GGA-PBEsol run on ordered NiGaS2Br1.5Cl0.5, freestanding sheet finished: E_form = -0.58 eV/atom